Calculated properties

Formula  Space group  System  Theory  Result
SrNbSbO6  P312, no. 149  -  r2SCAN meta-GGA  formation energy -2.6 eV per atom
LiCdPTe4  I-4, no. 82  -2.4% uniaxial strain along [110]  r2SCAN meta-GGA  lowest optical phonon at the zone centre (negative if imaginary) 27.04 cm⁻¹